Computed values

Crystal & Symmetry & Case & Theory & Remark & Result \\
\hline
HfNbO4 & Pmmn, orthorhombic & (1 0 0) slab, film thickness 7.1 Å & PBE & - & conduction band minimum below the vacuum level 3.12 eV \\
FeCl2 & R-3m, rhombohedral & freestanding sheet, 4 monolayers & rev-vdW-DF2 & - & net magnetization 1.33 Bohr magnetons per atom \\
alpha-Mg3Sb2 & - & neutral F interstitial (F_i), 30-atom supercell, Mg-rich conditions & SevenNet-0 (machine-learned potential) & - & energy of formation -4.03 eV \\
1T-TiSe2 & - & Bi incorporated on the Ti sublattice (Bi_Ti), on 1 of 9 sublattice sites & r2SCAN+rVV10 & - & substitution energy E_sub 4.00 eV \\
vacancy-ordered double perovskite Rb2SnBr6 & - & In incorporated on the Sn sublattice (In_Sn), on 1 of 4 sublattice sites & PBE & doubtful & net magnetic moment of the simulation cell (spin only) 0.493 μB; largest local magnetic moment (spin contribution) 0.039 μB \\
Ga3AlN4 & P3m1 & (11-20) surface, 6.3 Å film & PBEsol & - & ionization energy 5.92 eV \\
ordered Sn0.75Ge0.25Se2 & P-3m1, trigonal & freestanding sheet, 2 monolayers & HSE03 & - & calculated direct gap E_g,dir 0.861 eV \\
ordered In0.75Ga0.25Se0.5S0.5 & P3m1, trigonal & Cd incorporated on the Ga sublattice (Cd_Ga), doped at 1 in 4, biaxially strained by -3% in the (0001) plane & PBE+D3(BJ) & doubtful: the moment doesn't fit the electron count, so bands are partly filled on this k-mesh & net magnetic moment of the simulation cell (spin only) 0.555 μB; largest local magnetic moment (spin contribution) 0.029 μB \\
ordered WS1.5Se0.5 & Pmc21, orthorhombic & freestanding sheet, 2 monolayers & rev-vdW-DF2 & doubtful & conduction band minimum below the vacuum level 4.54 eV \\
GeSb2Se2Te2 & R3m & neutral Sb-on-Te antisite (6-fold site), 28-atom cell, from the pure elements & r2SCAN+rVV10 & doubtful: it includes the strain energy of another functional's geometry & energy of formation -0.67 eV \\
CoNiGeSi & P21/m, monoclinic & (0 1 0) slab, film thickness 9.7 Å & RPBE & doubtful: it includes the strain energy of another functional's geometry & surface formation energy 1.70 J m⁻² \\
PdSeS & P21/c, monoclinic & neutral Se vacancy (V_Se), supercell size: 24 atoms, reference: pure elements & optB88-vdW & - & energy of formation 1.42 eV \\
LiCuClBr & P3m1, trigonal & (11-20) slab, film thickness 3.9 Å & HSE06 & - & calculated electronic band gap 4.13 eV \\
LiAgF4 & P21/c & (001) surface, 4.0 Å film & PBE+D3(BJ) & - & calculated direct gap E_g,dir 1.681 eV \\
ordered In0.5Ga0.5S & P-6m2, hexagonal & neutral In vacancy (V_In), supercell size: 32 atoms, reference: pure elements & MACE-MPA-0+D3(BJ) (machine-learned potential) & - & energy of formation 2.75 eV \\
ordered PbS0.5Se0.5 & - & freestanding sheet & r2SCAN & - & calculated electronic band gap 1.76 eV \\
RbAuIBr2 & P-1, triclinic & - & PBEsol & doubtful: the gap is so narrow that the bands may be inverted & m_h* (harmonic average over directions) 0.172 m_0 \\
ordered ZnS0.8Te0.2 & I-4m2, tetragonal & (1 0 0) slab, film thickness 3.9 Å & PBEsol & doubtful: the cells may differ in a second way, such as a distortion that only some of them made, so their differences needn't come from the stated change & surface formation energy 0.36 J m⁻² \\
chalcopyrite MgSiAs2 & - & P incorporated on the As sublattice (P_As), on 1 of 16 sublattice sites & rSCAN & doubtful: it includes the strain energy of another functional's geometry & substitution energy E_sub -0.18 eV \\
PbCdSSe & P63mc, hexagonal & (10-10) slab, film thickness 7.1 Å & PET-OMat-S (machine-learned potential) & - & surface formation energy 0.10 J m⁻² \\
YSc5N6 & Cmmm, orthorhombic & (0 1 0) slab, film thickness 6.8 Å & PET-MAD-S 1.6 (machine-learned potential) & - & surface formation energy 1.63 J m⁻² \\
ZrSn3Se8 & P-3m1, trigonal & - & r2SCAN & doubtful: it includes the strain energy of another functional's geometry & formation energy -0.66 eV per atom \\
cubic Ag2O & Pn-3m & (111) surface, 8.1 Å film & HSEsol & - & conduction band minimum below the vacuum level 4.27 eV \\
Hf2TaNbWC5 & Cm, monoclinic & - & rev-vdW-DF2 & - & calculated electronic band gap 0.00 eV \\